DFT results

According to r2SCAN, cubic Y4Fe3C3 (Pm-3n) has a computed band-gap energy of 0.00 eV. At the r2SCAN level, trigonal Rb2AuAs (P3121) shows a computed band-gap energy of 1.10 eV. At the PBE level, tetragonal Li2TaIr4Al (P4/mmm) shows a computed band-gap energy of 0.00 eV. According to r2SCAN, monoclinic Na4SO5 (C2/c) has a computed band-gap energy of 3.15 eV.